Computed values

Compound & Symmetry & System & Method & ¹⁴N Fermi contact hyperfine constant [MHz] & ¹⁴N dipolar HFCC A_dip (A∥ = A_iso + 2A_dip) [MHz] & ¹⁴N nuclear quadrupole coupling constant [MHz] & Asymmetry parameter η & Local spin population from Voronoi analysis [electrons] & Site-projected net spin of s character (PAW sphere) [electrons] \\
\hline
wurtzite AlN & P63mc & Li on Al's site next to Si on Al's site, charge 0, spin 1/2, about C1 symmetry, nucleus: N with 4 Al at 1.89 to 1.91 Å, 2.89 Å from the atom with the most spin & DFT-HSE06 & 3.44 & 2.44 & 0.21 & 0.53 & 0.042 & 0.002 \\